Computed values

crystal & case & functional & remark & result \\
\hline
the gas-phase dissociation GaMe2(NSi2H6) → GaMe2 + NSi2H6 & - & CCSD(T)//ωB97X-D3(BJ) & not checked against measurements & ΔE_diss(0 K) 4.47 eV \\
NO/freestanding 1L-MoS2 with V_S in the top S plane at a concentration of 1 per 16 sites of that plane & adsorbed as the whole molecule, 0.72 per square nanometre & HSE06-D3//r2SCAN+rVV10 & not checked against measurements & adsorbate binding energy E_b (more negative = stronger binding) -2.51 eV \\
SiHFCl⁺ formation from gas-phase SiHFClI (e⁻ + SiHFClI → SiHFCl⁺ + I + 2e⁻) & - & PBE0-D3(BJ)//ωB97X-D3(BJ) & not checked against measurements & minimum energy thermochemically required for the reaction at 0 K 11.36 eV \\
SiI3N(CH3)2 adsorbed on tetragonal MoSi2(110) with mixed Mo/Si termination & - & rev-vdW-DF2 & this method missed its lab check & adsorption energy ΔE_ads (exothermic negative) -2.88 eV; formation energy relative to CH4(g), NH3(g), SiH4(g), HI(g) and H2(g) -3.54 eV \\
Mo(110) at a terrace loading of 3.6 F/nm² & etch step *MoOF2 + *F → MoOF3(g) (the Mo is an adatom, and takes F from the terrace), surface area of 1.12 nm² per cell & RPBE//r2SCAN+rVV10 & not checked against measurements; a structure isn't fully relaxed & reaction energy with the adsorbed products as the final state 0.26 eV \\
rearranged, fluorinated (-111) surface of monoclinic ZrO2 with fluorine on it, after exchange of 0.8 oxygen atoms per square nanometer for 2 F each & removal of one surface atom as ZrF4(g), surface area of 1.33 nm² per cell & RPBE//r2SCAN+rVV10 & not checked against measurements; a rebuilt layer, which a real surface needn't reach; an upper bound & ΔE_rem (minimum over sites found, any ligands supplied by the surface) 0.14 eV \\
Ti(CH3CH(CH3)O)4 adsorbed on N/Ti-terminated TiN(100) & - & detailed balance with unit sticking on r2SCAN+rVV10//rev-vdW-DF2 & the same calculation in rev-vdW-DF2 missed its lab check on binding energies & log10(k_des/s⁻¹) at 200 °C -25.4; log10(k_des/s⁻¹) at 300 °C -16.9; log10(k_des/s⁻¹) at 400 °C -11.0 \\
β-silicon nitride & As substituting for N (As_N), N site type: 3 × Si at mean 1.73 Å, spin polarization 0 μB at q = +2 and 1 μB at q = +1 & HSE06 hybrid DFT & one charge is never the lowest (negative U); from an extrapolated curve; such barriers missed their lab check, and real ones can be far lower & classical electron trapping barrier from configuration-coordinate potential energy curves, defect charge +2 before capture 1.90 eV \\
a-Ga-Zn-O (cation ratio Ga:Zn = 1:5) & Zn atom (neighbours O at 1.88, 1.96 and 2.02 Å; H at 1.66 Å; nearest metal Zn at 2.84 Å; 1.66 Å from the defect) at an O vacancy holding one H (charge -1; as H on metal; the missing O was bonded to 1 Ga and 3 Zn; nearest metals Zn at 1.4 Å, Zn at 1.9 Å, Zn at 2.0 Å, Ga at 2.3 Å and Zn at 3.3 Å) & HSE06 on r2SCAN geometries & such values missed their lab check; a learned potential made the glass; it may ionize in a larger cell; metals trap two of the electrons, and in HSE06 such forms are almost never as stable as charge +1 & ⁶⁷Zn quadrupolar coupling constant C_Q 14.9 MHz; quadrupolar asymmetry parameter η_Q 0.64 \\
one Sb atom on defect-free freestanding single-layer 1T-ZrS2 & - & r2SCAN+rVV10 & this method missed its lab check; may not be converged & E_ads at the most favorable site, referenced to the isolated atom, positive for binding 0.39 eV; energy at the penetration transition state, referenced to the free atom 2.51 eV; lowest-energy-site energy with respect to bulk antimony 2.40 eV; saddle-point energy for Sb permeation through the sheet, relative to bulk Sb 5.30 eV \\
N transfer from adsorbed CH3N to the Hf/N-terminated HfN(100) surface to give CH3* and N* & - & optB88-vdW//rev-vdW-DF2 & the same calculation in rev-vdW-DF2 missed its lab check; the program warned about an electronic state & E_a from the adsorbed reactant 2.04 eV \\
fluorinated wurtzite ZnO(10-10) with 11.9 F/nm² & reaction Zn* + 2 F* + 2 Sn(acac)2(g) → Zn vacancy + Zn(acac)2(g) + 2 SnF(acac)(g) at a top Zn atom (originally bonded to 4 F and 1 O), surface area of 1.34 nm² per cell & rev-vdW-DF2//r2SCAN+rVV10 & r2SCAN+rVV10 missed its lab check on which materials etch; the surface is metastable, as it has a lower form & ΔE_overall per atom removed 0.90 eV \\
gaseous triethylantimony (SbEt3) & C atom (bonded to 3 H and C; one of 3 alike), single molecule in vacuum & r2SCAN on r2SCAN+rVV10 geometries & - & ground-state QTAIM charge of C 0.00 e; net Bader charge of the core-ionized carbon atom, core-hole charge included -1.11 e \\
the gas-phase reaction Al(Me-amd)I2 → Al(Me-amd)I + I & Me-amd: N,N'-dimethylacetamidinate & a collision-limit estimate on CCSD(T)//PBE0-D3(BJ) with Lindemann falloff & not checked against measurements & log10 of the upper-bound rate coefficient in s⁻¹ (300 °C, 100 Pa N2 buffer gas) -15.9 \\
(Lu, F) co-doped anatase TiO2 (1 Lu_Ti + 1 F_O in 8 f.u.) & lowest arrangement found, stress-free, space group Cmm2, the ideal anatase cell's axes a ≤ b & DFT (PBEsol) & not checked against measurements; includes local shifts around the defects & average a-axis polar displacement of titanium atoms 0.000 Å; b component of the average Ti polar displacement 0.000 Å; site-averaged Ti polar displacement δ_c 0.046 Å \\
aqueous [Zn(C4H5NO4)(H2O)3] & octahedral, singlet, ligand bound by 1 amine N and 2 carboxyl O; ligand, in any protonation state: L-aspartate & B3LYP-D4/C-PCM with 12 explicit outer waters & - & Zn–O(ligand carboxyl) bond distance (mean) 2.126 Å; mean zinc–amine nitrogen bond length 2.112 Å; d_avg(Zn–OH₂) 2.163 Å; H-bond count with outer waters (solute as donor) 7; number of H-bonds accepted by the solute from the outer waters 6 \\